Simulation summary

According to HSE06, V_O + 2 H near the a-Al2O3/a-SiO2 interface (a-Al2O3 side of interface 1, d = 2.1 Å) (remark: one site in one model; shallow levels aren't counted; the passivant doesn't stay bonded at the defect) has a stable charge with the Fermi level at the VBM of amorphous Al2O3 of 4 e and a stable charge with the Fermi level at the CBM of amorphous Al2O3 of 0.00 e.